DFT results

According to HSE06 hybrid DFT, Cu<sub>3</sub>NbS<sub>2</sub>Te<sub>2</sub> (#35) has a computed E<sub>g</sub> of 1.7 eV.

At the DFT (PBEsol) level, SnGe (Pmna) (+2% uniaxial strain along [010], other dimensions held) shows a near-Fermi-level density of states (DOS, window half-width ≈ 0.2 eV) of 0.112 states/eV per atom, an elastic strain energy of 3.231 meV per atom and a uniaxial normal stress (compression negative) of 1.842 GPa.

According to HSE06 hybrid DFT, Mg2CdHgS2Se2 (Pmm2) has a computed direct band gap of 2.027 eV.

At the DFT (PBEsol) level, CdZn<sub>2</sub>S<sub>3</sub> (#9) shows an E<sub>form</sub> of -0.8 eV per atom.

According to HSE06 hybrid DFT, BaAgP (#187) has a lattice parameter a of 4.467 Å, a unit-cell parameter c of 4.551 Å, a crystal density of 5.830 g/cm3, an average nearest-neighbor distance of 2.866 Å, a minimum first-shell coordination distance d<sub>min</sub> of P of 2.579 Å and a longest P–X distance (X = first-shell neighbor) of 2.579 Å.

At the DFT (PBEsol) level, YTl<sub>2</sub>BiSe<sub>2</sub>S<sub>2</sub> (#10) (remark: doubtful) shows a mean clamped-ion dielectric constant of 12.79 and a n<sub>avg</sub> (long-wavelength limit, mean over directions) of 3.577.

At the HSE06 hybrid DFT level, AgBSe<sub>2</sub> (#9) (at 4 GPa) shows a computed E<sub>g</sub> of 1.3 eV.

At the HSE06 hybrid DFT level, tetragonal PbTiO3 (P4mm) (-3.6% uniaxial strain along [100], other dimensions held) shows a computed E<sub>g</sub> of 2.9 eV.